Calculated properties

formula & space group & functional & remark & net magnetic moment μ [Bohr magnetons per atom] \\
\hline
Th2LaBa2Sb3S2 & I4/mmm & r2SCAN+rVV10 & - & 0.00 \\
ordered Zr0.25Ti0.75N & Pm-3m & r2SCAN+rVV10 & - & 0.00 \\
FeSb8B7F64 & Cm & r2SCAN+rVV10 & the magnetic order is undecided & 0.06 \\
Ag4Ba3 & R-3 & r2SCAN+rVV10 & - & 0.00 \\
Zr4Y2C5F2 & R-3m & r2SCAN+rVV10 & - & 0.00 \\
Pt2NiSb3 & P63/mmc & r²SCAN & - & 0.00 \\
Sn6InBiPbTe9 & P3 & r²SCAN & - & 0.00 \\
Na6O2Te & Pbam & HSE & - & 0.00 \\
BeCd3S8 & R3 & r²SCAN & - & 0.00 \\
ReEuBa2O6 & Fm-3m & r²SCAN & - & 0.80 \\
PrBi8Fe7B16O48 & R3 & r2SCAN+U & 4f moments left out & 0.06 \\
PdNi2Ge2 & Cmcm & r²SCAN & - & 0.00 \\
Rb2Y3BO4N2 & R-3m & r²SCAN & - & 0.00 \\
Pb2Ta2O7 (lead pyrotantalate) & C2 & r²SCAN & - & 0.00 \\
Ba4La2Fe3GaO12F2 & Pmma & r2SCAN+U & the magnetic order is undecided & 0.00 \\
Ac2O3 (actinium oxide) & Ia-3 & HSE & - & 0.00 \\